compound  space group  system  method  bulk modulus B [GPa]
SrPbHgO2Cl2  Cm  on the lattice of BaPbHgO2Cl2  MACE-MPA-0 (machine-learned potential)  20